According to r2SCAN, Mo6N7 (P6_3mc) has an energy of formation of -0.5 eV/atom.